PrMnAl₂Sn₂ (Cmcm, No. 63) | DFT (PBE) | formation energy from the elements -0.2 eV per atom
PbSrHfTiO₆ (F4̄3m, No. 216) | DFT (PBE) | mass density 7.724 g/cc | mean nearest-neighbour distance 2.162 Å | a-axis length 8.096 Å | average Pb-site bond length (12 nearest neighbors) 2.863 Å
rock-salt TiC (Fm-3m) | optB88-vdW | DOS within ~0.2 eV of EF 0.145 states/eV per atom
NaV₂S₄ (P2/m, No. 10), in the unit cell of NaCr₂S₄ | DFT (PBE) | mean nearest-neighbour distance 2.467 Å | average V-site bond length (6 nearest neighbors) 2.409 Å
purple plague (AuAl₂), +1% [111] uniaxial strain | PET-OMAD-S (machine-learned potential) | frequency of the lowest Γ-point optical mode (negative values denote imaginary frequencies) 216.9 1/cm
ZrHf₅C₆ (C2/m, No. 12) | DFT (r2SCAN) | DOS within ~0.4 eV of EF 0.125 states/eV per atom
Cu₂NiPb (Fm3̄m, No. 225) | r2SCAN+rVV10 (remark: without LO-TO splitting) | highest Γ-point phonon frequency 178 1/cm
A15 V₃Pt | DFT (PBE) | formation energy from the elements -0.4 eV per atom
bct Sn (I4/mmm, No. 139), (110) in-plane biaxial strain of +2.4% | DFT (PBEsol) | DOS within ~0.2 eV of EF 0.526 states/eV per atom | avg. Fermi velocity vF 15.22 10⁵ m/s | average in-plane stress (σxx + σyy)/2 (tensile > 0) 1.010 GPa
W (Fm3̄m, No. 225) | GFN1-xTB (tight binding) (remark: doubtful: the cell is unstable against strain in DFT) | B0 287 GPa; vs expt.: W (Im-3m): bulk modulus 300 GPa (single crystal, from elastic constants)
Cr3Fe3Sn2 (P-6m2) | revTPSS | magnetic moment 0.9 μB/atom
delta-HAlO₂ (Pmn2₁, No. 31), 2.5 GPa | HSE06@PBE | calculated bandgap energy 7.7 eV
Zn₄SnSiO₈ (I4̄, No. 82), (110) in-plane biaxial strain of -1% | rigid-ion Morse (force field) | strain energy Es 1.385 meV atom⁻¹ | average in-plane stress (σxx + σyy)/2 (tensile > 0) -1.790 GPa
B₂NP (P6̄m2, No. 187) | GFN1-xTB (tight binding) (remark: doubtful: it relaxed to a cell whose proportions differ from the given one's by over 8%) | average volume per atom 12 A^3/atom
CaPbHfTiO₆ (I4̄, No. 82), (110) in-plane biaxial strain of +2% | DFT (PBE) | unit-cell edge length c 8.307 Å | mass density 7.171 g/cc | mean nearest-neighbour distance 2.080 Å | shortest O–neighbor distance in the first coordination shell 1.928 Å | maximum first-shell bond length around oxygen 2.215 Å | out-of-plane strain ε⊥ for the (110) orientation -1.370 %
MgZnSiO₄ (Imma, No. 74), (001) in-plane biaxial strain of +0.8% | rigid-ion Morse (force field) | strain energy Es 0.701 meV atom⁻¹ | average in-plane stress (σxx + σyy)/2 (tensile > 0) 1.401 GPa